Computed values

Q: What does PBEsol on HSE06 geometries give for Ca on Al's site next to interstitial Cu in α-Al2O3 [R-3c] (charge +2, spin 1, about C1 symmetry, nucleus: O with 1 Cu at 1.92 Å and 4 Al at 1.95 to 2.11 Å, 1.92 Å from the atom with the most spin)?
A: The a_iso(¹⁷O) is -15.3 MHz, the A_dip(¹⁷O) (A∥ = A_iso + 2A_dip) is -14.9 MHz, the oxygen-17 quadrupole coupling constant (QCC) is -3.57 MHz and the local spin population from Voronoi analysis is 0.169 electrons.

Task: estimate the PBEsol on HSE06 geometries result for the vacancy–Sr complex (Va_O–Sr_Hf) in monoclinic HfO2 (charge -1, spin 1/2, on the O site with 3 Hf at a mean 2.08 Å, about C1 symmetry, nucleus: O with 4 Hf at 2.17 to 2.28 Å, 2.18 Å from the atom with the most spin).
Answer: a_iso(¹⁷O) -19.9 MHz, A_dip(¹⁷O) (A∥ = A_iso + 2A_dip) -5.15 MHz, oxygen-17 quadrupole coupling constant (QCC) 0.66 MHz and local spin population from Voronoi analysis 0.084 electrons

Q: What does PBEsol on HSE06 geometries give for N on O's site next to W on Hf's site in HfZrO4 [Pc] (polar orthorhombic phase, Hf and Zr in alternate (001) planes, charge 0, spin 1/2, on the O site with 2 Hf and 1 Zr at a mean 2.11 Å, about C1 symmetry, nucleus: O with 1 W at 2.01 Å, 1 Hf at 2.05 Å and 1 Zr at 2.19 Å, 2.01 Å from the atom with the most spin)?
A: The a_iso(¹⁷O) is 2.09 MHz, the A_dip(¹⁷O) (A∥ = A_iso + 2A_dip) is -4.58 MHz and the local spin population from Voronoi analysis is 0.046 electrons.

Q: What does r2SCAN on HSE06 geometries give for the Y–C complex (Y_Zr–C_O) in monoclinic ZrO2 (charge +2, spin 1/2, on the O site with 3 Zr at a mean 2.09 Å, about C1 symmetry, nucleus: O with 1 C at 1.37 Å, 1 Zr at 2.15 Å and 1 Y at 2.30 Å, 1.37 Å from the atom with the most spin) (remark: in a test radical the isotropic part was over 25% off the all-electron value)?
A: The a_iso(¹⁷O) is -22.2 MHz and the A_dip(¹⁷O) (A∥ = A_iso + 2A_dip) is -19.9 MHz.